| Formula | Space group | Functional | Result |
|---|---|---|---|
| Cs<sub>3</sub>Y<sub>2</sub>NpTe<sub>6</sub> | C2/m | r2SCAN+rVV10 | mean electron mass 0.49 m_e |
| Pd5Ag2Au2 | P-1 | r²SCAN | unscreened plasma energy of free electrons 4.55 eV; least unscreened plasma energy over polarisations 3.94 eV; plasmonic quality −ε1/ε2 at 633 nm 0.41; sunlight absorbed by an opaque piece 35 %; daylight through a 10 nm film 27 %; width of hyperbolic range 0.00 eV |
| Ca<sub>2</sub>Pt<sub>6</sub>AlB | R-3m | r²SCAN | mean Bader charge (Ca) 1.45 e; mean Bader charge (Pt) -0.88 e; mean Bader charge (Al) 2.05 e; mean Bader charge (B) 0.35 e |
| Gd<sub>3</sub>AlVS<sub>7</sub> | P6<sub>3</sub> | r2SCAN shifted to the HSE06 gap | theoretical onset above band gap 0.19 eV; onset of direct absorption at 10 per μm 2.86 eV; direct absorption at 589 nm 0.00 per μm; efficiency of an ideal solar cell 0.5 μm thick by direct absorption 10.9 % |